Calculated properties

Task: estimate the DFT-HSE06 result for the neutral point defect Ir_Rh in Rh₆IrSc (Fm-3m, no. 225) (supercell size: 32 atoms, reference: pure elements) (remark: doubtful: it includes the strain energy of another functional's geometry).
Answer: formation enthalpy 0.00 eV

Q: What does HISS give for AlBP2 (Pmn21)?
A: The computed widest band gap in the vicinity of the Fermi level is 1.498 eV and the computed occupied-unoccupied gap is 1.498 eV.

Q: What does PBEsol+DMFT give for Co₂ZrY (P4/mmm, no. 123)?
A: The maximum long-time d-shell magnetic moment in the paramagnetic phase is 0.381 μ_B, the instantaneous d-shell moment (maximum over sites) is 1.467 μ_B and the quasiparticle mass renormalisation is 1.658.

Q: What does DFT-r2SCAN give for Cu substituting for Pd (6-fold site) in MgPd3O6 (Cmmm) (1 in 12)?
A: The a is 7.101 Å, the unit-cell parameter b is 9.887 Å, the lattice constant c is 3.097 Å, the avg. dopant–NN distance (6 neighbors) is 1.990 Å and the change in average atomic volume is -0.812 %.

Task: estimate the PET-OMat-S (machine-learned potential) result for the Rh₃Ta₂(0 1 0) surface (Fdd2, no. 43) (d_slab = 9.8 Å).
Answer: surface formation energy 2.52 J m⁻²

Task: estimate the DFT-HSE06 result for the (010) surface of Cd3S2Se (Fdd2) (12.5 Å film).
Answer: mean nearest-neighbor separation 2.526 Å, height difference between the highest and lowest nuclei in the film 10.95 Å and minimum atomic pair distance r_min 2.463 Å

Q: What does vdW-DF3-opt2 give for the Sn₂Au₃Pd₂(1 0 0) surface (C2/m, no. 12) (d_slab = 9.2 Å)?
A: The computed band-gap energy is 0.00 eV.

Q: What does HSE06+D3(BJ) give for MoNb₂Te₆ (C2/m, no. 12) (remark: doubtful)?
A: The D(E) averaged from about 0.2 eV below to about 0.2 eV above EF is 0.182 states/eV per atom.

Q: What does rVV10 give for a 2D form of SbTeBr (P3m1, no. 156) (5-layer stack)?
A: The cleaving energy is 0.54 J m⁻².

Q: What does DFT-HSE06 give for Pt₂Mo₂TiTa₃ (I4mm, no. 107)?
A: The D(E) averaged from about 0.4 eV below to about 0.4 eV above EF is 0.569 states/eV per atom.

Task: estimate the BEEF-vdW result for the (001) surface of TiVO4 (Pmma) (9.4 Å film).
Answer: total magnetic moment per atom 0.17 μB per atom

Task: estimate the HSEsol result for the GaNi₄Ta(0 1 0) surface (C2/m, no. 12) (d_slab = 7.8 Å).
Answer: D(E) averaged from about 0.2 eV below to about 0.2 eV above EF 0.452 states/eV per atom